crystal	symmetry	method	mean atomic volume [Å³/atom]
Al2 Co1 Cu1 Ru2 Ti2	I-4	MACE-MPA-0 (machine-learned potential)	14